DFT results

SiH3* on Ru(0001) by optB88-vdW//rev-vdW-DF2 (remark: the same calculation in rev-vdW-DF2 missed its lab check) -> reaction energy of formation from gaseous SiH4 and gaseous H2 -2.37 eV